Computed values

With DFT-r2SCAN, we obtain for La2Ag4ZnAl3 [P-4m2] a volume-normalised absorption cross-section of a small spherical particle in water over 400–700 nm of 30 μm²/μm³ and a volume-normalised absorption cross-section of a small spherical particle in water over 700–1350 nm of 5.9 μm²/μm³.